| formula | space group | case | theory | remark | result |
|---|---|---|---|---|---|
| HfZrCu6 | Pmm2 | - | DFT-PBEsol | - | density of states N(E) averaged over approximately EF ± 0.4 eV 0.486 states/eV per atom |
| La3MgY2(110) surface | P4/mmm | 10.3 Å film | DFT-PBEsol | - | ⟨dNN⟩ 3.399 Å; film thickness (nucleus to nucleus) 7.533 Å; minimum distance between any two atoms 3.338 Å |
| Pd2SnTi2(10-11) surface | R-3m | 3.7 Å film | DFT-PBEsol | - | density of states N(E) averaged over approximately EF ± 0.2 eV 1.293 states/eV per atom; DOS spin polarization near EF 24.45 %; max. atomic spin moment ms 0.248 μB |
| VO2 | Cmcm | (110) surface, 14.0 Å film | PET-OMat-S (machine-learned potential) | - | specific surface energy 1.3 J m-2 |
| Ru4Ti3W | R-3m | - | DFT-r2SCAN | - | density of states N(E) averaged over approximately EF ± 0.2 eV 1.010 states/eV per atom |
| ordered Mg0.4Cd0.4Hg0.2Te(100) surface | Imm2 | 6.9 Å film | PET-MAD-S 1.6 (machine-learned potential) | - | specific surface energy 0.3 J m-2 |
| Cd3Zn3S4Se2 | P-4m2 | neutral S vacancy (site 2 of 2), 24-atom cell | DFT-r2SCAN | - | mean outward relaxation of the nearest neighbours around the defect -0.212 Å; maximum host-atom displacement 0.762 Å |
| Co5RhRu2 | P3m1 | nickel-for-cobalt substitution (Ni_Co) (next to 12 Co), 20% Ni | DFT-PBEsol | doubtful | a-axis lattice constant 2.591 Å; c 16.11 Å; mean distance between the dopant and its 12 nearest neighbours 2.517 Å; relative variation of the volume per atom 0.203 % |
| O6TiY3 | R3 | - | MACE-MPA-0 (machine-learned potential) | - | speed of sound (shear waves, polycrystal) 3.333 km/s; Debye temperature from elastic constants 465.2 K |
| In4N3P | P3m1 | neutral nitrogen monovacancy (V_N) (site 2 of 3), 32-atom cell, from the pure elements | DFT-r2SCAN | - | energy of formation 1.6 eV |
| C7Hf5Ti2 | P-1 | neutral carbon interstitial (C_i), 42-atom cell | vdW-DF3-opt2 | - | density of states N(E) averaged over approximately EF ± 0.4 eV 0.168 states/eV per atom |
| N3SiTi4 | P6_3/mmc | - | SOGGA | - | density of states N(E) averaged over approximately EF ± 0.4 eV 0.455 states/eV per atom; VRH shear modulus G 153.3 GPa; E_Hill 378.9 GPa; stiffness matrix element C11 415.0 GPa; stiffness matrix element C12 143.4 GPa; stiffness matrix element C13 152.6 GPa |
| AlCuSe2 | P4_2/m | cadmium-for-copper substitution (Cd_Cu), 1 in 8 | DFT-PBEsol | - | total spin magnetic moment of the cell 0.926 μB; max. atomic spin moment ms 0.205 μB |
| CuHg2AlTe4 | Pmn21 | Ni substituting for Al, 1 in 4 | WC | - | theoretical E_gap (HOMO-LUMO) 0.000 eV |
| Co2Sc3Zr2 | - | thin film exposing the (001) face, about 15 Å thick (on the ordered crystal's own axes), with Lu for the outermost Sc | DFT-HSE06 | - | theoretical band gap Eg 0.0 eV |
| Al3Ni | Pmmm | zinc-for-nickel substitution (Zn_Ni), 1 in 8 | optB88-vdW | - | density of states N(E) averaged over approximately EF ± 0.4 eV 0.382 states/eV per atom |